First-principles data

formula, space group, system, experiment, theory, remark, enthalpy of formation [eV atom⁻¹]
TiSnSi2O8, No. 143, "P3-ordered, unlike-pair fraction 88%", -, MACE-MPA-0 (machine-learned potential), -, -2.63
Co2PdNi2, No. 166, -, -, GGA-PBEsol, -, 0.09
MgLaLuO4, No. 107, -, -, TPSS, doubtful: it includes the strain energy of another functional's geometry, -3.17
WPI, No. 187, -, -, GGA-PBEsol, doubtful: it includes the strain energy of another functional's geometry, 0.12
ordered AlP0.8As0.2, No. 160, -, -, AM05, -, -0.50
MoReS4, P-6m2, -, -, GGA-PBE, doubtful: it includes the strain energy of another functional's geometry, -0.61
ordered CaHf0.5Zr0.5O3, No. 87, -, -, revTPSS, doubtful: it includes the strain energy of another functional's geometry, -3.33
ZrN, No. 194, -, "ZrN (Fm-3m): formation enthalpy -87 kcal/mol, or -1.89 eV/atom (298 K)", LAK, doubtful: it includes the strain energy of another functional's geometry, -1.46
WS2, No. 164, -, "WS2 (C7, P63/mmc): formation enthalpy -259.4 kJ/mol (298.15 K)", LDA, -, -0.74
BiAlO3, R-3c, -, -, GGA-PBEsol, -, -2.19
CdAlInTe4, I-4, -, -, r²SCAN, -, -0.55
CsVMo2O8, No. 164, -, -, SCAN, -, -2.37